Calculated properties

| compound | symmetry | case | functional | volume per atom [A^3/atom] |
|---|---|---|---|---|
| AlCu4 | P213, #198 | (001) plane strained biaxially by +2% | PET-OMat-S (machine-learned potential) | 12.7 |
| Ca3O9PbSn2 | P-3m1, #164 | - | r²SCAN | 13.7 |
| S8TiZr3 | P-43m, #215 | - | HSE06 | 19.9 |
| MoRh8 | I4/mmm, #139 | (001) plane strained biaxially by -1% | PET-OMAD-S (machine-learned potential) | 13.5 |
| S3W2 | P21/m, #11 | - | PBEsol | 16.0 |
| AgAu4Ga | Cmmm, #65 | - | BLYP | 18.9 |
| C18H12N2S2 | P-1 | - | BEEF-vdW | 11.8 |
| Hf3NiPtZr3 | R3, #146 | - | PET-OMat-S (machine-learned potential) | 19.7 |